Calculations on a Zn atom (bonded to 5 O at 2.03 to 2.36 Å) in a-InGaZnO (In:Ga:Zn = 3:1:2) (defect-free, quenched sample 6) with HSE06 on r2SCAN geometries (remark: such values missed their lab check; a learned potential made the glass) yield a ⁶⁷Zn quadrupolar coupling constant C_Q of -12.0 MHz. Calculations on HfCl4 adsorbed on a full inhibitor layer of methanesulfonic acid (bound by MeSO3H → CH3SO3* + ½ H2; 6.1 per nm²) on pristine W(110) (1.48 nm² cell) with r2SCAN+rVV10 yield a nearest-neighbour distance from the molecule's Hf to inhibitor O of 2.20 Å, a vertical position of the precursor's Hf atom relative to the topmost non-hydrogen atom of the unperturbed layer, positive above of 2.3 Å and an adsorbate net charge from Bader analysis of -0.08 e.